Simulation summary

| formula | space group | case | method | remark | work function Φ [eV] |
|---|---|---|---|---|---|
| (110)-oriented TiPt surface | No. 123 | 9.8 Å slab | PBEsol | - | 4.41 |
| Ti6Sn2O | P-3m1 | (0001) surface, 14.2 Å film | SOGGA | - | 4.32 |
| (110)-oriented Pd3ZnIn2 surface | No. 123 | 11.2 Å slab | HSE06 | - | 4.54 |
| (100)-oriented BaPt4Si4 surface | No. 87 | 16.9 Å slab | r2SCAN | - | 4.20 |
| Mg4ScZn5 | P4/mmm | (101) surface, 12.8 Å film | HSE06 | - | 3.83 |
| (001)-oriented Au2Pd3Sn2 surface | No. 12 | 13.1 Å slab | HSE06 | - | 4.55 |
| LaYAgCu | - | (110) film, about 8 Å thick, with Zn for the outermost Ag | HSE12s | - | 3.16 |
| ScBi2SbSe6 | - | Cl substituting for Se (site 2 of 6) in a sheet, 1 in 24 | r2SCAN | doubtful | 4.57 |
| (110)-oriented CaAuBi surface | No. 216 | 9.7 Å slab | PBEsol | - | 3.37 |
| (010)-oriented ScNb2B4 surface | No. 71 | 8.4 Å slab | vdW-DF3-opt2 | - | 4.45 |
| (101)-oriented ScZr4In5 surface | No. 123 | 9.3 Å slab | PBEsol | - | 3.77 |
| (010)-oriented TiMo surface | No. 59 | 8.9 Å slab | LDA | - | 4.64 |
| AlAsO4 | Cmmm | (100) surface, 12.0 Å film | PBEsol | - | 7.78 |
| (101)-oriented Y5Au4Al surface | No. 123 | 13.9 Å slab | r2SCAN | - | 3.54 |
| Pt3Ga | - | (101)-oriented slab, ≈9-Å-thick layer | HSE06 | - | 5.12 |
| (110)-oriented NbMoPt4 surface | No. 47 | 6.8 Å slab | WC | - | 4.85 |